Computed values

* TcAuAgCl6 (R3): rVV10 density 4.984 g/cm³, mean distance to the nearest neighbour 2.409 Å, lattice constant a 6.447 Å, lattice constant c 17.09 Å, mean distance from the Au site to its 3 nearest neighbours 2.513 Å
* cubic perovskite PbSnO3 (Pm-3m): LDA density 9.431 g/cm³, lattice constant a 4.038 Å, mean distance from the Sn site to its 6 nearest neighbours 2.019 Å [observed: PbSnO3 (phase not stated): density = 8.1 g/cm³]